Computed values

OH-terminated amorphous SiO2 (4.1 OH nm⁻²), reaction AcOH → OAc* + H* (by O-H scission, opening one of the surface's Si-O bonds; AcOH = acetic acid), 1.45 nm² periodic slab model; rev-vdW-DF2//r2SCAN+rVV10 (remark: r2SCAN+rVV10 missed its lab check on barriers; a lower path may exist; one patch of a glass that a learned potential made; the slab has a lower form); barrier height measured from the adsorbed state 1.46 eV; apparent barrier (transition state vs. separated reactants) 0.42 eV
Si(111):Cl, reaction H(g) + Cl* → HCl(g) (abstraction by a radical) at a surface Si atom, 1.15 nm² simulation cell; HSE06-D3(BJ)//r2SCAN+rVV10 with a CCSD(T) cluster correction (remark: r2SCAN+rVV10 missed its lab check on barriers); ΔE‡ (from the adsorbed state) 0.51 eV; apparent activation energy (TS relative to the separated reactants) 0.49 eV; activation energy of the reverse reaction starting from the adsorbed products 1.14 eV; energetic span of the reaction path, desorption included (largest rise from any state to a later one) 0.51 eV